When triclinic LiVOF3 (P-1, No. 2) is calculated with r2SCAN+U+rVV10, the formation energy from the elements is -2.85 eV/atom.
When cubic MgAu2Al (Fm-3m, No. 225) is calculated with r2SCAN, the formation energy from the elements is -0.48 eV/atom.
When monoclinic Ti8Si (Cm, No. 8) is calculated with r2SCAN, the formation energy from the elements is -0.20 eV/atom.
When monoclinic BeMnCrO4 (P21/c, No. 14) is calculated with r2SCAN+U, the formation energy from the elements is -2.45 eV/atom.